{"formula": "AlGaSe3TeZn", "sg": "P1", "xc": "r2SCAN+rVV10", "mean phonon frequency (Zn) [cm-1]": 142, "mean phonon frequency (Ga) [cm-1]": 174, "mean phonon frequency (Al) [cm-1]": 306, "mean phonon frequency (Te) [cm-1]": 115, "mean phonon frequency (Se) [cm-1]": 150}
{"formula": "La2S3", "sg": "Pnma", "xc": "r2SCAN+rVV10", "mean phonon frequency (La) [cm-1]": 114, "mean phonon frequency (S) [cm-1]": 214}
{"formula": "Al2EuSe4", "sg": "Cccm", "xc": "r2SCAN+rVV10", "mean phonon frequency (Eu) [cm-1]": 74, "mean phonon frequency (Al) [cm-1]": 314, "mean phonon frequency (Se) [cm-1]": 144}
{"formula": "BaMnSe3Zn", "sg": "Cmcm", "xc": "r2SCAN+rVV10", "mean phonon frequency (Ba) [cm-1]": 81, "mean phonon frequency (Zn) [cm-1]": 148, "mean phonon frequency (Mn) [cm-1]": 116, "mean phonon frequency (Se) [cm-1]": 130}
{"formula": "vanadium aluminium carbide MAX phase", "sg": "P63/mmc", "xc": "r2SCAN", "mean phonon frequency (V) [cm-1]": 290, "mean phonon frequency (Al) [cm-1]": 276, "mean phonon frequency (C) [cm-1]": 653}
{"formula": "As2Hg", "sg": "P-3m1", "xc": "r2SCAN+rVV10", "mean phonon frequency (Hg) [cm-1]": 22, "mean phonon frequency (As) [cm-1]": 163}
{"formula": "Cr2O6Sr3", "sg": "I4/mmm", "xc": "r2SCAN+U", "mean phonon frequency [cm-1]": 300, "Debye temperature of the mean phonon frequency [K]": 575, "widest phonon gap [cm-1]": 12, "zero point energy [meV/atom]": 55.7, "isochoric specific heat at 298 K [J/(g K)]": 0.487}
{"formula": "Al3Co2Mn", "sg": "P4/mmm", "xc": "r2SCAN", "mean phonon frequency (Mn) [cm-1]": 212, "mean phonon frequency (Co) [cm-1]": 222, "mean phonon frequency (Al) [cm-1]": 319}
{"formula": "O6SbScV", "sg": "C2/c", "xc": "r2SCAN+U", "mean phonon frequency (Sc) [cm-1]": 240, "mean phonon frequency (V) [cm-1]": 317, "mean phonon frequency (Sb) [cm-1]": 230, "mean phonon frequency (O) [cm-1]": 459}
{"formula": "MoO6Ta2", "sg": "P-31m", "xc": "r2SCAN+U", "mean phonon frequency [cm-1]": 365, "Debye temperature of the mean phonon frequency [K]": 701, "widest phonon gap [cm-1]": 0, "zero point energy [meV/atom]": 67.9, "isochoric specific heat at 298 K [J/(g K)]": 0.307}
{"formula": "B2HO9P2Rb", "sg": "P21/c", "xc": "r2SCAN", "mean phonon frequency (Rb) [cm-1]": 62, "mean phonon frequency (H) [cm-1]": 1420, "mean phonon frequency (B) [cm-1]": 835, "mean phonon frequency (P) [cm-1]": 657, "mean phonon frequency (O) [cm-1]": 566}
{"formula": "BaBrF5Pb2", "sg": "P4/nmm", "xc": "r2SCAN", "mean phonon frequency (Ba) [cm-1]": 94, "mean phonon frequency (Pb) [cm-1]": 84, "mean phonon frequency (Br) [cm-1]": 67, "mean phonon frequency (F) [cm-1]": 233}